{"compound": "rock-salt BaO", "system": "+1.2% equibiaxial strain in (001)", "method": "EV93", "mean electronic dielectric constant ε∞": 4.001, "orientationally averaged refractive index in the long-wavelength limit": 2.000, "ne − no": 0.017, "experiment": "unstrained BaO (Fm-3m): refractive index 1.98 (at 589 nm, made by fusion); unstrained BaO (rock-salt, Fm-3m): electronic permittivity 3.8"}